Computed values

At the DFT-r2SCAN level, N-doped Σ13 (510)[001] symmetric tilt grain boundary in bcc Mo (most stable solute configuration, Γ = 1/0.76 atoms/nm²) shows a smallest N-Mo spacing around the N solute of 2.04 Å, a q_Bader of the N solute of -1.56 e and a Voronoi cell volume of the N solute of 9.7 Å3.